{"compound": "Mg2AsI", "space_group": "P3m1", "method": "DFT (LDA)", "direction-averaged hole mass mh (harmonic mean) [m₀]": 0.285}
{"compound": "ordered YGa0.5Al1.5N3", "space_group": "P3m1", "method": "DFT (LDA)", "direction-averaged hole mass mh (harmonic mean) [m₀]": 0.554, "G_Hill [GPa]": 114.5, "Young's modulus (Voigt–Reuss–Hill average) [GPa]": 292.8, "C11 [GPa]": 397.2, "C12 [GPa]": 147.8}
{"compound": "ordered Sn0.5Ge0.5Se", "space_group": "Pmc21", "method": "DFT-PBE", "direction-averaged hole mass mh (harmonic mean) [m₀]": 0.352}
{"compound": "LaScHf2O7", "space_group": "C2/c", "system": "C2 configuration, 33% heteroatomic pairs", "method": "revPBE", "remark": "doubtful", "direction-averaged hole mass mh (harmonic mean) [m₀]": 1.905}
{"compound": "K2ZnSiSe4", "space_group": "I-4", "method": "DFT-PBE", "direction-averaged hole mass mh (harmonic mean) [m₀]": 0.752}
{"compound": "TiSi2O6", "space_group": "C222", "system": "+1.5% (001) biaxial strain", "method": "DFT-PBEsol", "remark": "doubtful", "direction-averaged hole mass mh (harmonic mean) [m₀]": 2.306}
{"compound": "LiZnAlF6", "space_group": "P312", "method": "DFT (LDA)", "direction-averaged hole mass mh (harmonic mean) [m₀]": 1.953}
{"compound": "beta-silicon carbide", "system": "uniaxially strained by -2.4% along [001]", "method": "GLLB-SC", "direction-averaged hole mass mh (harmonic mean) [m₀]": 0.549, "measured": "unstrained SiC (3C, F-43m): hole mass = 0.45 m_e"}
{"compound": "SnGe3Si2N8", "space_group": "Pm", "method": "DFT-PBEsol", "remark": "doubtful", "direction-averaged hole mass mh (harmonic mean) [m₀]": 1.781}
{"compound": "ordered SnS0.25Se0.75", "space_group": "Pm", "system": "pressure: 2 GPa", "method": "rev-vdW-DF2", "direction-averaged hole mass mh (harmonic mean) [m₀]": 0.165}
{"compound": "Ca5ZnO6", "space_group": "P-6m2", "method": "r2SCAN+D4", "direction-averaged hole mass mh (harmonic mean) [m₀]": 3.540}
{"compound": "BaZrSn2O7", "space_group": "Imma", "method": "DFT-PBEsol", "direction-averaged hole mass mh (harmonic mean) [m₀]": 1.018}
{"compound": "Sr2PbHfO6", "space_group": "Fm-3m", "method": "DFT-PBEsol", "remark": "doubtful", "direction-averaged hole mass mh (harmonic mean) [m₀]": 1.220}
{"compound": "trigonal Se", "space_group": "P3221", "system": "-0.75% uniaxial strain along [11-20]", "method": "r2SCAN+D3(BJ)", "remark": "doubtful", "direction-averaged hole mass mh (harmonic mean) [m₀]": 0.385, "measured": "unstrained Se (trigonal, P3121): hole mass = 1.4 m_e (density-of-states)"}
{"compound": "ordered Ge0.75Si0.25O2", "space_group": "R-3", "method": "PBE+D3(BJ)", "direction-averaged hole mass mh (harmonic mean) [m₀]": 0.929}
{"compound": "indium disilicate", "space_group": "C2/m", "method": "DFT-PBE", "remark": "doubtful", "direction-averaged hole mass mh (harmonic mean) [m₀]": 2.113}